{"formula": "Ga2PtCoO6", "sg": "R-3m, #166", "xc": "r²SCAN+U", "largest atomic moment [μB]": 2.63, "magnetisation [T]": 0.00, "size of the spin polarisation at Fermi level [%]": 0.00, "lead of parallel spins over the best other order [meV per magnetic atom]": -6}